{"formula": "GeHPt2Pu", "sg": "Cmcm, no. 63", "xc": "r2SCAN meta-GGA", "net moment [μB per atom]": 0.00}
{"formula": "Ba8Sb", "sg": "I4/mmm, no. 139", "xc": "r2SCAN meta-GGA", "net moment [μB per atom]": 0.00}
{"formula": "ordered Hf1.5Ti0.5Zn", "sg": "P4/mmm, no. 123", "xc": "r2SCAN meta-GGA", "net moment [μB per atom]": 0.00}
{"formula": "Al2AmS4", "sg": "Cccm", "xc": "r2SCAN meta-GGA", "net moment [μB per atom]": 1.00}
{"formula": "GdRuGe", "sg": "Pnma", "xc": "r2SCAN meta-GGA", "net moment [μB per atom]": 2.44}
{"formula": "AgAl2Y3", "sg": "P4/mmm, no. 123", "xc": "r2SCAN meta-GGA", "net moment [μB per atom]": 0.00}
{"formula": "Ni5GaTe2", "sg": "I4/mmm", "xc": "r²SCAN+rVV10", "net moment [μB per atom]": 0.00}
{"formula": "MnTaO4", "sg": "P2/c", "xc": "r²SCAN+U", "net moment [μB per atom]": 0.00}